Calculated properties

crystal  system  method  remark  lattice strain parallel to c on releasing the cell constraint [%]  strain normal to the c axis if the cell were allowed to relax [%]  solute lattice expansion coefficient (linear strain per solute number density) [Å3]  calculated band gap change due to dopant-induced lattice strain alone [eV]
SnO2 (P42/mnm) with Cl on 1.04% of the O sites (5.7×10²⁰ cm⁻³)  periodic array of neutral dopants, at the undoped r2SCAN lattice, site symmetry mm2  r²SCAN  not checked against measurements; another form is close in energy, and other methods may prefer it  0.323  0.385  6.34  -0.125
4H-SiC (P63mc) with Ge on 0.781% of the Si sites (3.8×10²⁰ cm⁻³)  periodic array of neutral dopants, site beside 4 C (hexagonal), at the undoped r2SCAN lattice, site symmetry 3m  r²SCAN  not checked against measurements; another form is close in energy, and other methods may prefer it  0.038  0.038  1.02  0.000
4H-SiC (P63mc) at a substitutional Sn doping level of 7.6×10²⁰/cm³ (1.56% of Si lattice sites)  periodic array of neutral dopants, site beside 4 C (hexagonal), at the undoped r2SCAN lattice, site symmetry 3m  r²SCAN  not checked against measurements; another form is close in energy, and other methods may prefer it  0.244  0.248  3.26  0.001
4H-SiC (P63mc) at a substitutional Al doping level of 3.8×10²⁰/cm³ (0.781% of Si lattice sites)  periodic array of neutral dopants, site beside 4 C (hexagonal), at the undoped r2SCAN lattice, site symmetry 3m  r²SCAN  not checked against measurements; another form is close in energy, and other methods may prefer it  0.071  0.031  1.17  -0.002
Si$_{3}$Ge (space group P-4m2) in which Al replaces 0.694% of the Si atoms (2.5×10²⁰ cm⁻³)  ordered alloy, periodic array of neutral dopants, site beside 2 Si and 2 Ge, at the undoped r2SCAN lattice, site symmetry mm2  r²SCAN  not checked against measurements; another form is close in energy, and other methods may prefer it  0.080  0.022  1.65  0.000